First-principles data

Sr2Cu2ZnO2Se2 (space group I4/mmm, tetragonal), hole carriers
functional: r²SCAN + SOC
remark: The undoped crystal's own electrons and holes change the coefficient by 10 μV/K or more up to 10¹⁸ per cm³ at 900 K, and the second set's often at heavier doping and lower temperature too. Those values hang on the gap, and on giving electrons and holes the same relaxation time. r2SCAN usually makes a gap too narrow. HSE06 gives these bands a gap of 1.86 eV
peak relaxation-time-normalized power factor at 300 K with S at least 100 μV K⁻¹ in absolute value: 12 ×10¹⁰ W/(m K² s)

Sc4RhAl (space group F-43m, cubic)
functional: DFT-r2SCAN
electron count per formula unit in the interstitial region: 0.13